Computed values

## MgCdO2 [Pmmn], (010) surface, 6.7 Å film
MS0 results
E_vac − E_CBM: 3.31 eV

## LaBrI₂(001) slab [P2₁/m], 22.5 Å thick
DFT-HSE06 results
E_vac − E_CBM: 3.51 eV